With r²SCAN on r²SCAN+rVV10 geometries, we obtain for a Cl atom (in BCl; bonded to B) of the adsorbed product of the step O-H* + O-BCl2* → (O)2BCl* + HCl (earlier: BCl3 binds at O-H and loses Cl as HCl) on non-crystalline SiO₂ carrying 4.1 OH per nm² of surface (surface coverage 0.69 nm⁻²) (remark: one small patch, and a learned potential made the glass; the surface is metastable, as it has a lower form; the product may have lower forms) a Bader charge on Cl in the ground state of -0.72 e, a net Bader charge of the core-ionized chlorine atom, core-hole charge included of 0.08 e and an adsorbate's uptake of Bader electrons in response to core ionisation (overstates the charge transfer) of 0.18.
Calculations on O interstitial in amorphous InGaZnO₄ (at a site where it rests at charge 0 as a peroxide ion, with O bonded to Ga at 1.86 Å, Ga at 2.25 Å, and O bonded to Zn at 1.92 Å) with r2SCAN (remark: a learned potential made the glass; not checked against measurements, and a related check on crystals missed; a single hole may be bound too weakly; one site in one model; includes a lasting rearrangement of the glass) yield a U_eff of 0.34 eV.
With r²SCAN+rVV10 on rescaled rev-vdW-DF2 geometries, we obtain for P in place of one N atom in the top plane of the TiN(100) surface (P relaxes off the site) (remark: the same calculation in rev-vdW-DF2 missed its lab check on pure metals) a substitution energy (P taken from gaseous PH3 minus 3/2 H2, N returned to gaseous NH3 minus 3/2 H2) of -0.24 eV and an energy of the impurity at this site relative to the same kind of site 4.3 Å deep (negative means more stable here) of -3.89 eV.
With RPBE//rev-vdW-DF2, we obtain for OH overlayer on CsCl-structured RuSi(110) with both Ru and Si exposed (A = 0.97 nm²) (remark: not checked against measurements; at best metastable in rev-vdW-DF2; lies above a mixture of thinner and denser layers in rev-vdW-DF2) an average formation energy per adsorbate with respect to H₂O and H₂ gases, 12.3 adsorbates/nm² of 0.16 eV.
With r²SCAN+rVV10, we obtain for a free-standing (010) film of 5 cation layers cut from θ (C2/m) Al2O3 (indexed on a 11.8 × 2.9 × 5.6 Å cell, bare) (remark: not checked against measurements; it may have no barrier to the lower form; only metastable) an average bond length of 2-fold coordinated O at the surface with the higher vacuum level of 1.70 Å, an avg. O Bader charge (bound to 2 cations, higher-E_vac face) of -1.62 e, an average bond length of 3-fold coordinated O at the surface with the higher vacuum level of 1.83 Å and an avg. O Bader charge (bound to 3 cations, higher-E_vac face) of -1.66 e.
With r²SCAN+rVV10 with PBEsol's Born charges and ε∞, we obtain for the anatase modification of TiO₂ (film orientation: (001), biaxial strain: -2%, space group: I41/amd, axes: ideal anatase cell with a ≤ b, single domain, fixed strain, 0 K) (remark: this method missed its lab check) an effective out-of-plane k value over ±1 MV/cm of 27.4, an induced polarization along the film normal at E = 1 MV/cm of 2.34 μC/cm2 and a stored energy density at an out-of-plane field of 1 MV/cm of 1.17 J/cm³.
With HISS, we obtain for O vacancy with 2 added F atoms near the amorphous Al₂O₃/amorphous InGaZn₄O₇ interface (depth in a-Al₂O₃ = 0.7 Å, relative to interface 1) (remark: one site in one model; includes a wider rearrangement of the stack; a lower structure may be missing; not checked against measurements) an E_reaction (passivation, F₂ reservoir) at E_F = E_midgap of amorphous InGaZn₄O₇, negative for exothermic of -5.22 eV and a passivation reaction energy ΔE (reactants 2 HF, product H₂, negative if exothermic), E_F at amorphous InGaZn₄O₇ midgap of 0.87 eV.
Calculations on the reaction SiMe2Cl2 → C2H5Cl2Si* + H* (by C-H scission; SiMe2Cl2 = dichlorodimethylsilane) on bare Ru(0001) (1.01 nm² cell, gas at 10 Pa) with transition-state theory on r²SCAN+rVV10 (remark: this method missed its lab check on sticking probabilities; assumes that the H is carried off) yield a log10 of the site-normalised net rate (s⁻¹) at 150 °C, parallel reactions not considered of 4.3, a log10 of the site-normalised net rate (s⁻¹) at 250 °C, parallel reactions not considered of 4.2, a log10 of the site-normalised net rate (s⁻¹) at 350 °C, parallel reactions not considered of 3.8 and a log10 of the site-normalised net rate (s⁻¹) at 450 °C, parallel reactions not considered of 3.4.
Calculations on w-Al₀.₇₅Sc₀.₂₅N:Gd with Gd at 16.7% of cation sites (cell relaxed to zero stress, single Al₂₈Sc₁₂Gd₈N₄₈ SQS, all units switched together via the layered hexagonal phase) with HSE06 on r²SCAN+rVV10 geometries (remark: 4f levels left out) yield a calculated energy gap (at the transition state) of 2.30 eV.
With r²SCAN molecular dynamics, we obtain for a primary S recoil in WS₂ (2H polytype, bonded to 3 W, 150-atom cell at 0 K, at r2SCAN+rVV10's lattice, kicked about 3° off the line of one of its bonds, away from that neighbour, 98° from pointing at a bonded neighbour, 133° from the c axis, on a line that passes 0.3 Å from the S atom 4.8 Å ahead, one trajectory after a recoil of 9.95 eV) a PKA kinetic energy at t = 442.77 fs of 0.17 eV and a PKA kinetic energy at t = 665.71 fs of 0.04 eV.
Calculations on TaN (space group P-6m2) (WC-type structure, under a constant hydrostatic tension of 2 GPa, in tension along [2-1-10], other stresses relaxed, stress and strain counted from the hydrostatic state) with r2SCAN yield a true stress σ at a tensile strain of 30% of 61.0 GPa.
With r²SCAN ΔSCF, we obtain for a Si-on-Zr substitution in monoclinic ZrO₂ (charge 0, atom: O with 1 Si at 1.64 Å and 2 Zr at 2.18 to 2.23 Å, 1.6 Å from the defect) (remark: such values missed their lab check) an oxygen 1s core-electron binding energy minus its value at the same site in the defect-free lattice of 1.06 eV, an O 1s core-level shift with respect to the site-averaged pristine bulk value of 0.84 eV, an initial-state O 1s binding-energy shift with respect to the corresponding site in the pristine crystal of 0.49 eV and a final-state term of the O 1s CLS (referenced to the equivalent site in the defect-free bulk) of 0.57 eV.
With HSE06-D3(BJ)//r²SCAN+rVV10, we obtain for the reaction Cl* + H* → HCl(g) (recombinative desorption) at neighbouring atoms of two dimers in one row (Ge-Cl and Ge-H) on otherwise H-terminated Si(001)-(2×1) (surface supercell of 2.36 nm²) (remark: not checked against measurements) a net reaction energy to the desorbed, separated products of 2.42 eV.
With HSE06, we obtain for In and La co-doped wurtzite AlN (8.33% and 8.33% of cation sites, respectively) (stress-free, Al₄₀In₄La₄N₄₈ SQS supercell, one configuration) (remark: this method missed its lab check) a calculated energy gap (counting any defect levels) of 3.51 eV.
With r²SCAN+rVV10, we obtain for a Se-on-Te substitution in α-GeTe (space group R3m) a Bader charge of the Se atom in charge state 0 of -0.66 e.
Calculations on a vanadium-on-Hf substitution in monoclinic HfO₂ (space group P2₁/c) (global-minimum configuration found for each charge state) with r2SCAN (remark: the supercell may bias an open shell's anisotropy; not checked against measurements) yield a P_min (q = 0), lowest principal value of the elastic dipole tensor P_ij (P > 0 for expansion) of -10.6 eV, a P_2 (q = 0), elastic dipole tensor eigenvalue with P_1 ≤ P_2 ≤ P_3 (positive for expansion) of -7.6 eV and a largest principal value of the elastic dipole tensor in charge state 0 (positive for lattice expansion) of -5.3 eV.